When one impact of a neutral 15 eV Ar atom on bare amorphous Al2O3 (incident along the normal, aimed at a point 0.1 Å from the highest Al atom, on a line that passes 0.10 Å from Al 0.5 Å below the top and 1.69 Å from O at the top, slab at 0 K, depths below the host's highest atom, negative above it) is calculated with r²SCAN molecular dynamics (remark: one trajectory, not a mean; a learned potential made the glass), the distance from the projectile to its nearest atom (at 69.5 fs) is 3.12 Å, the distance from the projectile to its nearest atom (at 95.3 fs) is 3.48 Å and the distance from the projectile to its nearest atom (at 121.6 fs) is 3.75 Å. When the band of the rock of CH3 bonded to N (the 3rd highest in wavenumber of 4 such; 2 modes per cell) at the reacting site after the step SiMe3(NMe2) → SiMe3* + NMe2* on adsorbate-free Al(111) (1.1 nm² per periodic cell) is calculated with rev-vdW-DF2 (remark: such values missed their lab check in r2SCAN+rVV10; the product may have lower forms), the harmonic wavenumber (intensity-weighted mean) is 1050 cm-1. We ran HISS on interstitial oxygen near the interfaces of SiO2 on the polar basal faces of 4H-SiC (interface 1, SiO2 against the Si face ((0001)) of 4H-SiC, 4.6 Å into the 4H-SiC, bonded to 1 C and 1 Si when charged 0, to 3 Si when charged -2) (remark: one site in one model; a charge may be bound only by the small cell; the same calculation in HSE06 missed its lab check) and found that its effective correlation energy U (charge -1) is -1.30 eV. When the N_O-Y_Zr associate in ZrSiO4 (space group I41/amd, No. 141) (most stable geometry for each charge state) is calculated with HSE06 hybrid DFT (remark: the supercell may bias an open shell's anisotropy; not checked against measurements), the slope of the formation energy with tensile biaxial strain in the (001) plane (charge 0) is -199 meV/%, the slope of the formation energy with tensile strain under uniaxial stress along [100] (charge 0, minimum over orientations) is -130 meV/% and the slope of the formation energy with tensile strain under uniaxial stress along [100] (charge 0, maximum over orientations) is -60 meV/%. When a tetragonal P4mm BaTiO3(001) ferroelectric capacitor with V(001) electrodes under short-circuit boundary conditions (17 cation planes thick, ending in BaO, bcc V strained to fit the film, started as one domain, polarity named as it started) is calculated with r²SCAN+rVV10 (remark: not checked against measurements; the electrode is strained by up to 5.9%; the film split into two opposed domains, so its polarization and field are only means; carriers spilled into the film in r2SCAN+rVV10, so barriers and fields reflect a pinned band edge, not the interface; rough, as the potential in the film isn't linear), the out-of-plane electric field in the film (negative if it opposes the polarization) is -0.1 MV/cm. When the Ge_Ga-Zn_Ga associate in beta-Ga2O3 (net charge 0, at the Ga lattice position having 4 O atoms 1.84 to 1.87 Å away) is calculated with r2SCAN meta-GGA (remark: such values missed their lab check), the initial-state O 1s binding-energy shift from the perfect crystal (one atom 1.1 Å from the defect's centre) is 0.17 eV, the initial-state O 1s binding-energy shift from the perfect crystal (one atom 2.3 Å from the defect's centre, the lower in value of 2 sorts there) is 0.46 eV, the initial-state O 1s binding-energy shift from the perfect crystal (one atom 2.3 Å from the defect's centre, the higher in value of 2 sorts there) is 0.68 eV, the initial-state O 1s binding-energy shift from the perfect crystal (one atom 2.4 Å from the defect's centre) is -0.62 eV, the initial-state O 1s binding-energy shift from the perfect crystal (one atom 2.5 Å from the defect's centre) is -0.43 eV and the initial-state O 1s binding-energy shift from the perfect crystal (one atom 2.9 Å from the defect's centre) is -0.03 eV. When Gd-doped wurtzite GaN with Gd on 33.3% of cation sites (uniform switching path through layered-hexagonal, (0001) film, ε_biax = -2%, one quasirandom Ga32Gd16N48 cell) is calculated with HSE06 on r²SCAN+rVV10 geometries (remark: 4f levels left out), the theoretical band gap (at the transition state) is 2.1 eV. When a Si_Al center in ScAl (space group Pm-3m, No. 221) is calculated with r2SCAN meta-GGA, the Bader charge of Si is -1.97 e, the magnetic moment of Si is 0 μB, the relaxation volume is -3.5 Å³, the shortest Si-Sc distance is 2.86 Å and the shortest Si-Al distance is 3.44 Å. When cyclo[CH(SiI)CHCHCHCH]* → (Cp)* + SiI* on the Mo/Si-terminated tetragonal MoSi2(110) surface is calculated with r²SCAN+rVV10//rev-vdW-DF2 (remark: not checked against measurements), the reaction energy (each species adsorbed separately) is 0.29 eV. We ran harmonic transition-state theory on r²SCAN+rVV10//rev-vdW-DF2 on N2O* → N2* + O* on Mo(110) already carrying 4.5 × 10¹⁴ N(CH3)2/cm² (slab cell with a surface area of 1.12 nm²) (remark: the same calculation in rev-vdW-DF2 missed its lab check on clean surfaces' barriers; an adsorbed state may be short-lived; it may split as it lands; the barrier may be far too high, as the path may not begin at the reactant's lowest pose; the barrier may be far too high, as the top wasn't joined to the reactant; no saddle, as the path falls straight to the products) and found that its log10 of the forward rate constant in s⁻¹ (200 °C) is 10.1, its log10 of the forward rate constant in s⁻¹ (300 °C) is 10.5 and its log10 of the forward rate constant in s⁻¹ (400 °C) is 10.8. We ran RPBE//rev-vdW-DF2 on SiF4* on Si-terminated HfSi(210) (cell axes b < c < a) (remark: the same calculation in rev-vdW-DF2 missed its lab check) and found that its adsorption energy (negative if bound) is 0.08 eV and its formation energy (against HF(g), SiH4(g) and H2(g)) is -4.55 eV. We ran RPBE//rev-vdW-DF2 on the reaction AlH3(N(CH3)3)* → AlH2(N(CH3)3)* + H* on Al/Ni-terminated NiAl(110) precovered with 2.4 dmap per nm² (1.64 nm² cell, dmap: 1-dimethylamino-2-propoxide) (remark: the layer has a lower arrangement that the search missed; any barrier to entering the layer is left out) and found that its energy of the transition state relative to the gas-phase reactant is -0.91 eV.